First-principles data

Compound	Symmetry	Functional	Density [g/cm³]	Energy above competing phases [meV/atom]	Cohesive energy [eV/atom]
HfNiSe$_2$	P3m1, no. 156	r2SCAN meta-GGA	8.50	147	5.04